Computed values

According to hybrid DFT (HSE06), Cu2Ge3O8 (C2/m) (remark: not the ground state) has a separation of the closest pair of atoms of 1.826 Å.

According to DFT (PBEsol), EuGa (C2/m) has a separation of the closest pair of atoms of 2.730 Å.